DFT results

r²SCAN+SOC gives a neutral Hf-on-Pt antisite (site 2 of 2) in ScHfPt4Si2 (Amm2) (32-atom cell, from the pure elements) (remark: doubtful: it includes the strain energy of another functional's geometry) a formation energy of 1.79 eV. r2SCAN gives a neutral Sn antisite on the Pd site in Sr5Pd2Sn (Fmmm) (32-atom supercell, elemental reference states) a formation energy of -0.36 eV. MS-PBEl gives a neutral Mo-on-Ta antisite in TaW5Mo2 (I4/mmm) (32-atom cell, from the pure elements) (remark: doubtful: it includes the strain energy of another functional's geometry) a formation energy of 0.34 eV. r²SCAN+SOC gives a neutral C interstitial in Hf2TiGe2 (P4/mbm) (30-atom cell, from the pure elements) (remark: doubtful: it includes the strain energy of another functional's geometry) a formation energy of -1.53 eV. BLYP gives a neutral Pt-on-Al antisite in Y2PtAl (P4/mmm) (32-atom cell, from the pure elements) (remark: doubtful: it includes the strain energy of another functional's geometry) a formation energy of -1.74 eV. PBEsol predicts that a neutral Hf-on-Al antisite (site 2 of 2) in Hf2ZrIrAu2Al3 (Amm2) (36-atom cell, from the pure elements) has a formation energy of 1.17 eV. SevenNet-l3i5 (machine-learned potential) gives the neutral Fe vacancy (site 3 of 4) in Fe7Ni (R-3m) (Fe-rich limit, 32-atom supercell) a formation energy of 1.14 eV. LDA gives the neutral Se vacancy in ordered CdS0.75Se0.25 (P-4m2) (32-atom supercell, elemental reference states) a formation energy of 2.65 eV. r²SCAN+D3(BJ)+SOC gives a neutral In antisite on the Ga site (site 3 of 6) in In2Ga6P3As5 (P1) (32-atom supercell, elemental reference states) (remark: doubtful: it includes the strain energy of another functional's geometry) a formation energy of 0.29 eV. r²SCAN+D3(BJ)-ATM predicts that the neutral O vacancy (site 3 of 4) in Cs2Li2TiO4 (P-1) (36-atom supercell, elemental reference states) (remark: doubtful: it includes the strain energy of another functional's geometry) has a formation energy of 6.50 eV. SevenNet-0 (machine-learned potential) predicts that a neutral O interstitial in Y4Si3 (I-43d) (28-atom cell, Si-rich) has a formation energy of -3.82 eV. MACE-MPA-0 (machine-learned potential) gives the neutral O vacancy (site 3 of 3) in Mg3Zn4O7 (R3) (28-atom supercell, elemental reference states) a formation energy of 5.29 eV. r²SCAN+D3(BJ)-ATM predicts that the neutral Sb vacancy in GaSb (R-3m) (Ga-rich limit, 28-atom supercell) has a formation energy of 2.40 eV. r²SCAN+SOC gives the neutral Mo vacancy (site 1 of 2) in Ta5Mo3 (P4/mmm) (Mo-rich limit, 32-atom supercell) (remark: doubtful: it includes the strain energy of another functional's geometry) a formation energy of 3.08 eV. r2SCAN gives the neutral Ag self-interstitial in KAgRuCl6 (P312) (27-atom supercell, elemental reference states) a formation energy of -0.73 eV. r2SCAN predicts that the neutral Al vacancy in AlBN2 (R3m) (64-atom supercell, elemental reference states) has a formation energy of 7.61 eV.